Computed values

HISS run on monoclinic ordered Cd0.8Hg0.2Se0.2Te0.8 in Cm, #8, (010) surface, 4.5 Å thick finished: ionization potential = 6.1 eV
DFT (LDA) run on tetragonal YMnRuC2 in I-4m2, #119 finished: density of states within about 0.4 eV of the Fermi level = 0.665 states/eV per atom, largest spin moment on one atom = 0.000 μB